Calculated properties

Hf4PtGa3 (Pmm2) by r²SCAN -> formation enthalpy -0.71 eV/atom
TiFeCuGa (F-43m) by r²SCAN -> formation enthalpy -0.23 eV/atom
CeBeH5 (Imm2) by r²SCAN -> formation enthalpy -0.40 eV/atom
Er2Rh3Ge5 (C2/c) by r²SCAN -> formation enthalpy -0.81 eV/atom
Cs4HF3 (Pm-3m) by r²SCAN+rVV10 -> formation enthalpy -2.26 eV/atom
TlAgHg2S4 (I-42m) by r²SCAN+rVV10 -> formation enthalpy -0.20 eV/atom
AgCu3F6 (C2/m) by r²SCAN -> formation enthalpy -1.58 eV/atom
Sc2ZrFe4Ge4 (Immm) by r²SCAN -> formation enthalpy -0.48 eV/atom
La4Zn2O (I4/mmm) by r²SCAN -> formation enthalpy -1.04 eV/atom
Ru3CuAl4 (Pmmm) by r²SCAN -> formation enthalpy -0.69 eV/atom
PdSiF6 (R-3) by r²SCAN -> formation enthalpy -2.66 eV/atom
TbHg3 (P6_3/mmc) by r²SCAN -> formation enthalpy -0.44 eV/atom
Sr3IO7 (Cm) by r²SCAN -> formation enthalpy -1.92 eV/atom
SrPtSi (P213) by r²SCAN -> formation enthalpy -1.09 eV/atom
LaMg6Ga2 (P4/mmm) by r²SCAN -> formation enthalpy -0.29 eV/atom
NiPt4Au (P4/mmm) by r²SCAN -> formation enthalpy -0.04 eV/atom
La2Pt2Te (I4/mmm) by r²SCAN+rVV10 -> formation enthalpy -1.31 eV/atom
YAg5Al7 (Imm2) by r²SCAN -> formation enthalpy -0.18 eV/atom
SrPdZn6 (P4/mmm) by r²SCAN -> formation enthalpy -0.24 eV/atom
Cs3K2AgSb2 (R-3m) by r²SCAN+rVV10 -> formation enthalpy -0.56 eV/atom
Ag3Zn4 (Immm) by r²SCAN -> formation enthalpy -0.02 eV/atom
La3Rh9P2 (P-3m1) by r²SCAN -> formation enthalpy -0.85 eV/atom
AgRhF6 (P-1) by r²SCAN -> formation enthalpy -1.59 eV/atom
K3Y2US6 (C2/m) by r²SCAN+rVV10 -> formation enthalpy -2.06 eV/atom
Zr6RuN4 (Cmcm) by r²SCAN -> formation enthalpy -1.54 eV/atom
TlPbF3 (R3c) by r²SCAN -> formation enthalpy -2.26 eV/atom
CsMg4P3 (P4/mmm) by r²SCAN+rVV10 -> formation enthalpy -0.81 eV/atom
PuNiAs (P6_3/mmc) by r²SCAN -> formation enthalpy -0.98 eV/atom
Na2YPuO4 (P2/m) by r²SCAN -> formation enthalpy -2.87 eV/atom
BiIn2RuO8 (Cmmm) by r²SCAN -> formation enthalpy -1.33 eV/atom
Zr2CoN (Cmcm) by r²SCAN -> formation enthalpy -1.05 eV/atom
C12H32CuLi2O18 (P1) by r²SCAN+rVV10 -> formation enthalpy -0.76 eV/atom